r2SCAN+rVV10 gives Pb2TiO4 (space group Pnma) a net spin moment of 0.00 μB per atom. r2SCAN+rVV10 gives La5Sn2Ge (space group Pbam) (remark: the magnetic order is undecided) a net spin moment of 0.34 μB per atom. LDA gives zinc-blende GaSb (space group F-43m) a net spin moment of 0.00 μB per atom. r2SCAN+rVV10 predicts that Ga2Se5 (space group P-1) has a net spin moment of 0.00 μB per atom. r2SCAN+rVV10 gives LiBaP (space group P6_3/mmc) a net spin moment of 0.00 μB per atom. r2SCAN gives Cd4Sn4O11 (space group P1) a net spin moment of 0.00 μB per atom. r2SCAN predicts that Ca2CrNbO6 (space group P2_1/c) has a net spin moment of 0.00 μB per atom. r2SCAN gives LuPa2O6 (space group Immm) (remark: the magnetic order is undecided) a net spin moment of 0.11 μB per atom. r2SCAN+rVV10 gives Sr3GaP3 (space group Cmce) a net spin moment of 0.00 μB per atom. r2SCAN predicts that MgHgSeS (space group R3m) has a net spin moment of 0.00 μB per atom. r2SCAN+rVV10 predicts that Li2CdGeSe4 (space group Pmn2_1) has a net spin moment of 0.00 μB per atom. r2SCAN gives Ca16AuSi7O32 (space group Cm) (remark: the magnetic order is undecided) a net spin moment of 0.05 μB per atom. r2SCAN gives langasite-type CTAS a net spin moment of 0.00 μB per atom. r2SCAN gives hexagonal elpasolite Cs2NaAlF6 a net spin moment of 0.00 μB per atom. r2SCAN+rVV10 predicts that ordered Cs0.5Na2.5As (space group Immm) has a net spin moment of 0.00 μB per atom. r2SCAN+rVV10 predicts that Pd2Au3In3 (space group P-62m) has a net spin moment of 0.00 μB per atom. PBEsol gives TiGe (space group Pnma) a net spin moment of 0.00 μB per atom. HSE06 predicts that AgFe8Ga7Te8O48 (space group P312) (remark: the magnetic order is undecided) has a net spin moment of 0.25 μB per atom. r2SCAN predicts that MgPt7(SO4)8 (space group P-1) has a net spin moment of 0.00 μB per atom. r2SCAN gives Ca2RhIrO6 (space group C2/m) a net spin moment of 0.00 μB per atom. r2SCAN predicts that Zr2Nb2Rh (space group I4/mmm) has a net spin moment of 0.00 μB per atom. r2SCAN gives BiNb15N20 (space group Cm) a net spin moment of 0.00 μB per atom. r2SCAN+D3 gives BiTeSe4 (space group P2/m) a net spin moment of 0.00 μB per atom. r2SCAN+rVV10 predicts that ordered Mg0.5Hg0.5S (space group I-42d) has a net spin moment of 0.00 μB per atom. r2SCAN gives Mn2Fe4Ga2H (space group P4/mmm) a net spin moment of 1.73 μB per atom. HSE06 gives RaSm2W4O16 (space group C2/c) (remark: 4f moments left out) a net spin moment of 0.00 μB per atom. r2SCAN+rVV10 gives BaTe2 (barium ditelluride) (space group I4/mcm) a net spin moment of 0.00 μB per atom. revTPSS predicts that Mg2Pt6B (space group P4/mmm) has a net spin moment of 0.00 μB per atom. r2SCAN+rVV10 gives YMnIr (space group Imma) a net spin moment of 0.00 μB per atom. r2SCAN predicts that CoNi4 (space group R-3m) has a net spin moment of 0.96 μB per atom. r2SCAN+U predicts that Sr2MoO5 (space group P1) has a net spin moment of 0.00 μB per atom. r2SCAN gives MgFe7Co24 (space group Pm-3m) a net spin moment of 1.93 μB per atom.